Calculated properties

r²SCAN predicts that polar orthorhombic (Pca21) ZrO2 with Y on 3.12% of the cation sites and Cl on 1.56% of the anion sites (stress-free, one quasi-random Zr31YO63Cl cell, uniform polarization reversal with the polar and spacer layers swapping roles) (remark: not checked against measurements) has a reaction energy of polarization switching, E$_{final}$ − E$_{initial}$, without dopant rearrangement of 25.8 meV per formula unit and a P$_s$ along c (ΔP/2) of 47.4 μC/cm².